{"formula": "C10H14N4S2", "sg": "P2_1/c, no. 14", "xc": "r2SCAN+rVV10", "closest C–H contact distance [angstrom]": 1.08, "closest C–N contact distance [angstrom]": 1.36, "closest C–S contact distance [angstrom]": 1.68}
{"formula": "CdSeO3", "sg": "P2_1/c, no. 14", "xc": "DFT (r2SCAN)", "closest Se–O contact distance [angstrom]": 1.69, "closest Cd–O contact distance [angstrom]": 2.27}
{"formula": "BaCeAuSe3", "sg": "Cmcm", "xc": "r2SCAN+rVV10", "closest Au–Se contact distance [angstrom]": 2.60, "closest Ce–Se contact distance [angstrom]": 2.96, "closest Ba–Se contact distance [angstrom]": 3.23}
{"formula": "CuCm3SnS7", "sg": "P6_3, no. 173", "xc": "DFT (r2SCAN)", "closest Cu–S contact distance [angstrom]": 2.22, "closest Sn–S contact distance [angstrom]": 2.38, "shortest Cm–S bond length [angstrom]": 2.77}
{"formula": "Li2MgPuS4", "sg": "P2/m, no. 10", "xc": "DFT (r2SCAN)", "closest Mg–S contact distance [angstrom]": 2.62, "closest Li–S contact distance [angstrom]": 2.64, "closest Pu–S contact distance [angstrom]": 2.64}
{"formula": "NpPuS3", "sg": "Pnma", "xc": "DFT (r2SCAN)", "closest Pu–S contact distance [angstrom]": 2.79, "closest Np–S contact distance [angstrom]": 2.81}
{"formula": "Cu3Pt3Se8", "sg": "R-3m, no. 166", "xc": "DFT (r2SCAN)", "closest Cu–Se contact distance [angstrom]": 2.33, "closest Pt–Se contact distance [angstrom]": 2.52}
{"formula": "CsTlGe2F6", "sg": "C2/c, no. 15", "xc": "DFT (r2SCAN)", "closest Ge–F contact distance [angstrom]": 1.83, "closest Tl–F contact distance [angstrom]": 2.77, "closest Cs–F contact distance [angstrom]": 3.08}
{"formula": "Ti4RhCu", "sg": "Cmmm, no. 65", "xc": "DFT (r2SCAN)", "closest Ti–Cu contact distance [angstrom]": 2.67, "closest Ti–Rh contact distance [angstrom]": 2.67}
{"formula": "In4I3Cl2", "sg": "C2/m, no. 12", "xc": "r2SCAN+rVV10", "closest In–Cl contact distance [angstrom]": 2.74, "closest In–I contact distance [angstrom]": 3.20}
{"formula": "CaInP", "sg": "P4/nmm, no. 129", "xc": "r2SCAN+rVV10", "closest In–P contact distance [angstrom]": 2.45, "closest Ca–P contact distance [angstrom]": 2.89}
{"formula": "FrS3", "sg": "P-1, no. 2", "xc": "r2SCAN+rVV10", "distance between nearest sulfur atoms [angstrom]": 2.03, "closest Fr–S contact distance [angstrom]": 3.57}